Calculations on thermal ALD of cobalt films on the Co(0001) substrate by sequential exposures to [Co(acac)2] and HCHO (doses: 10 Pa for 2 s then 100 Pa for 10 s, with 5 s purges, acac: acetylacetonate) with a mean-field microkinetic model on RPBE//rev-vdW-DF2 (worse than guessing on published processes) (remark: this model missed its lab check; the model has no sink for the precursor's carbon, so any that stays limits growth; saturation is unsure, as dense layers rebuild the surface; no growth of Co; that may be false, as this functional puts deposition too far uphill) yield a net Co growth per cycle at 100 °C of 0.00 atoms/nm², a net Co growth per cycle at 200 °C of 0.00 atoms/nm², a net Co growth per cycle at 300 °C of 0.00 atoms/nm² and a net Co growth per cycle at 400 °C of 0.00 atoms/nm².